| crystal | space group | case | method | remark | result |
|---|---|---|---|---|---|
| 4H-silicon carbide | - | complex formed by titanium on the silicon site and oxygen on the carbon site, in its lowest form at each charge | HSE06 hybrid DFT | not checked against measurements | minimum eigenvalue of the elastic dipole tensor P(q = +2), electron chemical potential at the VBM (positive for a defect that expands the host) -7.1 eV; median eigenvalue of Pij for q = +2 and EF = Ev (positive = lattice expansion) 5.6 eV; most positive principal value of the elastic dipole tensor for charge state +2, Fermi level pinned at the VBM (positive for an expansive defect) 13.0 eV |
| the reaction OC(O)CFO* → CFO* + CO2* on Ir(100) | - | - | harmonic transition-state theory on RPBE//rev-vdW-DF2 | - | log10 of the forward rate coefficient in s⁻¹ at 200 °C -0.2; log10 of the forward rate coefficient in s⁻¹ at 300 °C 1.9; log10 of the forward rate coefficient in s⁻¹ at 400 °C 3.5; log10 of the reverse rate coefficient in s⁻¹ per surface site at 300 °C, for unit coverages of the reacting species -0.3 |
| θ-Al2O3 | C2/m | Hf on Al's site, charge 0, spin 1/2, on the Al site with 6 O at a mean 1.93 Å, about Cs symmetry, nucleus: Al with 4 O at 1.76 to 1.79 Å, 3.0 Å from the atom with the most spin, mean of 2 alike | r2SCAN on HSE06 geometries | the sign means little, as η is near 1 | e²qQ/h of ²⁷Al -4.76 MHz |
| otherwise clean GaAs(001) c(4x4)α | - | reaction H2(g) + Cl* → H* + HCl(g) (exchange with a surface group; the molecule's H atom bonds to the surface group's Cl atom, and the rest of the molecule stays on the surface) at a surface Ga atom, a neighbouring As bears H, the dimer is the middle one of its block, 1.28 nm² cell | transition-state theory on r2SCAN+rVV10 | not checked against measurements | log rate (base 10, s⁻¹ per free site) with the gas at 1 Torr as the initial state, at 400 °C -6.5; log rate (base 10, s⁻¹ per free site) with the gas at 1 Torr as the initial state, at 550 °C -4.5; log rate (base 10, s⁻¹ per free site) with the gas at 1 Torr as the initial state, at 700 °C -3.1 |
| amorphous Ga-Zn-O with Ga:Zn = 1:2 | - | O atom (bonded to 4 Zn at 1.96 to 2.03 Å), defect-free, quenched sample 7 | r2SCAN meta-GGA | such values missed their lab check; a learned potential made the glass | ¹⁷O NMR quadrupolar coupling parameter C_Q 5.23 MHz; asymmetry ηQ of the quadrupole coupling tensor 0.50 |
| clean Pd(111) surface after uptake of 7.6 Cl atoms/nm² | - | removal of one surface atom as PdCl2(g), 0.79 nm² cell | rev-vdW-DF2//r2SCAN+rVV10 | not checked against measurements; an upper bound; its electronic state is in doubt; r2SCAN+rVV10's magnetism here may be an artefact | removal energy at the easiest site found, with any ligands taken from the surface 3.36 eV |
| β-Si3N4 | P63/m | B on Si's site next to O on N's site, on the N site with 3 Si neighbours at a mean 1.74 Å, net spin 1 μB at charge -1 and 0 μB at charge -2, in a metastable form at charge -1 | HSE06 hybrid DFT | one charge is never the lowest (negative U); the pair isn't bound at some charges | total mass-weighted distortion ΔQ (-1/-2) 2.08 amu^½ Å; maximum atomic displacement between charge states -1 and -2 0.21 angstrom |
| bare AlN(10-10) | - | F atom (bonded to B, and to Al of the surface; one of 2 alike) of intact adsorbed BF3, coverage 1.08 per nm² | r2SCAN on r2SCAN+rVV10 geometries | at best metastable, as a reacted form is lower; a bond of the surface opens | F Bader charge (ground state) -0.87 e; atoms-in-molecules (AIM) charge on F with the core vacancy present and its charge counted -0.06 e; adsorbate's uptake of Bader electrons in response to core ionisation (overstates the charge transfer) 0.18 |
| wurtzite GaN | P63mc | Mn on Ga's site next to interstitial F, charge +1, spin 1, about Cs symmetry, nucleus: N with 1 Mn at 1.90 Å and 3 Ga at 1.97 to 2.10 Å, 1.9 Å from the atom with the most spin, mean of 2 alike | r2SCAN on HSE06 geometries | may be spin-contaminated | ¹⁴N quadrupole coupling constant e²qQ/h 2.07 MHz; Voronoi spin population of the atom -0.101 electrons |
| Cu substituting for Al at the NiAl(110)/Si-terminated 3C-SiC(111) coincidence interface | - | one solute atom per 1.16 nm², matched at 10:14 surface cells, rotated by 10.9°, SiC strained by 1.4% and -0.6% | r2SCAN meta-GGA | this method missed its lab check; an idealized interface, with no sites tried inside the SiC | Rice-Wang ΔW_sep per solute, solute retained on the cleaved NiAl surface (< 0 embrittling) 0.39 eV; ΔW_sep/A, solute on the NiAl fracture surface 0.05 J/m2 |
| nickel disilicide (NiSi2) | Fm-3m, #225 | platinum on the nickel site, rich limits set by the pure elements or spontaneous vacancies, ignoring other compounds | r2SCAN meta-GGA | not checked against measurements | Pt impurity formation energy in the Ni-rich limit, referenced to bulk Pt -0.66 eV; Pt impurity formation energy in the Si-rich limit, referenced to bulk Pt -0.99 eV |
| zinc-blende gallium phosphide | - | complex formed by hydrogen in an interstitial position and nitrogen on the phosphorus site, charge +1, C3v symmetry, local vibrational mode: the 2nd highest of 4, a bend or wag of H across its bond to N, 2-fold degenerate | PBEsol at r2SCAN's lattice | - | harmonic frequency calculated in the 64-atom host supercell with one k-point 842 1/cm |
| dissociation of SiHCl3* into SiCl3* and H* on the Si-terminated (112) surface of tetragonal MoSi2 precovered with 16.9 Si/nm² | - | 1.24 nm² cell | harmonic transition-state theory on r2SCAN+rVV10//rev-vdW-DF2 | the same calculation in rev-vdW-DF2 missed its lab check on clean surfaces' barriers; the layer has a lower arrangement that the search missed; the surface itself rearranges; counts from the reactant's rearranged layer; may be too fast, as any rise to the separated fragments isn't counted | log10 of the reactive sticking probability at 300 °C -3.7 |
| cubic diamond (carbon) | - | complex formed by substitutional magnesium and substitutional magnesium, charge -2 | r2SCAN meta-GGA | such values missed their lab check; one k-point can split like atoms by about 0.3 eV | initial-state C 1s core-level binding-energy shift relative to the perfect crystal, averaged over 3 atoms 1.8 Å from the defect center -3.78 eV; carbon 1s initial-state chemical shift in binding energy, referenced to the perfect lattice and averaged over the 2 atoms in the lower-valued of 2 distinct sets lying 2.6 Å from the centre of the defect -1.65 eV; initial-state ΔEB(C 1s) w.r.t. perfect crystal (avg. of 3 atoms at r = 2.6 Å from defect center, higher-valued of 2 site types at this r) -0.51 eV; initial-state C 1s core-level binding-energy shift relative to the perfect crystal, averaged over 3 atoms 2.7 Å from the defect center -4.79 eV; carbon 1s initial-state chemical shift in binding energy, referenced to the perfect lattice and averaged over the 2 atoms in the lower-valued of 2 distinct sets lying 3.0 Å from the centre of the defect -1.88 eV; initial-state ΔEB(C 1s) w.r.t. perfect crystal (avg. of 3 atoms at r = 3.0 Å from defect center, higher-valued of 2 site types at this r) -0.37 eV |
| Au(111) (clean surface) | - | ordered monolayer of the alcohol C18H38O (R-OH → RO* + ½ H2, R = octadecyl), 3.92 molecules per nm², 2 per cell | optB88-vdW on rev-vdW-DF2 geometries | not checked against measurements; noisy by about 0.05 eV; without the herringbone reconstruction | work function of the bare surface 5.51 eV |
| fluorinated monoclinic HfO2(001), with 7.6 bridging F per nm² | - | P atom (bonded to 3 H, and to Hf of the surface) of intact adsorbed PH3, coverage 0.95 per nm² | r2SCAN+rVV10 | one of several forms of this termination; the surface is metastable, as it has a lower form | P–H bond length 1.41 angstrom; P–Hf(surf) bond length 2.83 angstrom; Δz above the uppermost heavy atom of the adsorbate-free surface 1.5 angstrom |